Calculated properties

amorphous SiO2 with 4.1 OH per 100 Å² of surface, reaction O-H* + Ru(chd)(CO)3 → O-Ru(CO)3(chd·H)* (Ru(chd)(CO)3 = tricarbonyl(1,3-cyclohexadiene)ruthenium), 1.45 nm² cell by rev-vdW-DF2//r2SCAN+rVV10 (remark: r2SCAN+rVV10 missed its lab check on barriers; an approximate top, which may be no true saddle; one patch of a glass that a learned potential made; the slab has a lower form) → activation barrier (from the adsorbed state) 0.77 eV, transition-state energy (relative to the separated reactants) -0.04 eV